[DFT-HSE06] Nb2Ni3 (C2/m): calculated bandgap energy = 0.0 eV
[PBEsol+SOC] NpOS (P4/nmm), V(O)^{0}, 24-atom cell: density of electronic states g(E) within roughly 0.4 eV on either side of the Fermi level = 1.623 states/eV per atom, net spin magnetic moment per cell = 22.93 μB, largest on-site spin moment = 2.910 μB, largest absolute orbital contribution to an atom's magnetic moment = 2.521 μB
[DFT-HSE06] ZrIrCu (Cmcm), (100) surface, 4.2 Å film (remark: doubtful: it includes the strain energy of another functional's geometry): surface formation energy = 2.0 J m⁻²
[DFT-HSE06] BaSr2RhO5 (Immm), (1 0 0) face, 3.8 Å film: calculated bandgap energy = 1.6 eV
[DFT-PBEsol] V5Cr (Cmmm): density of electronic states g(E) within roughly 0.2 eV on either side of the Fermi level = 1.488 states/eV per atom, arithmetic mean of the Voigt and Reuss shear moduli = 35.48 GPa, Hill Young's modulus EH = 100.7 GPa, VRH Poisson's ratio = 0.420, longitudinal sound speed in the polycrystalline material = 6.168 km/s, polycrystalline shear wave velocity = 2.295 km/s
[DFT-PBEsol] Cu2Al2S3Te (C2) (remark: doubtful): ε∞ (isotropic average) = 7.868, n_avg (long-wavelength limit, mean over directions) = 2.805
[PET-OMat-S+D3(BJ) (machine-learned potential)] V4O9N (P1), middle pair: energy change ΔE on forming the pair from isolated defects = -3.259 eV
[DFT-r2SCAN] VOF2 (P1), Fe(V) (site 4 of 4), 1 in 12: lattice constant a = 5.092 Å, b lattice parameter = 5.119 Å, cell length c = 9.143 Å, average bond length at the dopant site (6 nearest neighbors) = 1.940 Å, volume change per atom = -0.229 %
[PET-OMat-S (machine-learned potential)] MgCuP (F-43m), (110) surface, 8.2 Å film: surface formation energy = 0.7 J m⁻²
[BEEF-vdW] BaZn3P3 (Pm-3n), P(Zn)^{0}, 28-atom cell, from the pure elements (remark: doubtful: it includes the strain energy of another functional's geometry): formation enthalpy = 0.4 eV
[DFT-r2SCAN] NbMo3S7Se (Cm): density of electronic states g(E) within roughly 0.4 eV on either side of the Fermi level = 0.284 states/eV per atom
[optB88-vdW] YHBrI (P63mc), nanosheet, 2 layers: calculated bandgap energy = 3.3 eV
[MS-PBEl] Ru6Al5P (C2/m), Zn substituting for Al (site 2 of 3), 1 in 10: density of electronic states g(E) within roughly 0.4 eV on either side of the Fermi level = 0.621 states/eV per atom
[PET-MAD-S 1.6 (machine-learned potential)] Sn7SiC4Ge4 (Cm): cell volume per atom = 21 Å^3/atom
[DFT-r2SCAN] CaRuCuSi2 (I-4m2), (1 0 0) face, 6.0 Å film: density of electronic states g(E) within roughly 0.2 eV on either side of the Fermi level = 0.468 states/eV per atom
[optB86b-vdW] PdNi2Al3 (P4/mmm), (101) surface, 13.8 Å film: workfunction = 4.6 eV
[DFT-PBEsol] La2Sb (P4/nmm), (1 0 1) face, 16.4 Å film: workfunction = 2.6 eV
[TASK] NaHoS2 (R-3m) (remark: not the ground state): calculated bandgap energy = 0.0 eV
[DFT-PBEsol] CsAsH (C2/m): enthalpy of formation = -0.3 eV per atom
[PBEsol+DMFT] VS (P-6m2): calculated bandgap energy = 0.0 eV
[DFT-r2SCAN] MoP2 (Cmc21), As substituting for Mo, 25% As: lattice constant a = 3.296 Å, b lattice parameter = 11.46 Å, cell length c = 5.054 Å, average bond length at the dopant site (7 nearest neighbors) = 2.721 Å, volume change per atom = 7.804 %
[optPBE-vdW] Ba2PdZn4Ge3 (C222): density of electronic states g(E) within roughly 0.4 eV on either side of the Fermi level = 0.291 states/eV per atom
[PET-OMat-S (machine-learned potential)] Ta5Ru7 (P-3m1): enthalpy of formation = -0.1 eV per atom
[DFT-HSE06] TaWN (P4/nmm), (1 0 0) face, 7.7 Å film (remark: doubtful: it includes the strain energy of another functional's geometry): surface formation energy = 3.8 J m⁻²